Compound	Space group	Case	Method	Result
hexagonal NbNaSeS	#187	-2.25% uniaxial strain along [0001]	MACE-MPA-0 (machine-learned potential)	total energy per atom referenced to zero strain 3.280 meV atom⁻¹; uniaxial stress (tension positive) -2.428 GPa
Mo3WSe8	Imm2	+3.6% biaxial strain in the (010) plane	PBE+D3(BJ)	average electron effective mass 0.70 mₑ